Simulation summary

## orthorhombic Sr3AlSb3 (Cmce, No. 64), at 300 K
r2SCAN+rVV10 results
wavenumber below which vibrational modes carry 50% of the heat current: 31 cm⁻¹
wavenumber below which vibrational modes carry 90% of the heat current: 82 cm⁻¹

## NdSF (P4/nmm), at 600 K
r2SCAN results
wavenumber below which vibrational modes carry 50% of the heat current: 68 cm⁻¹
wavenumber below which vibrational modes carry 90% of the heat current: 174 cm⁻¹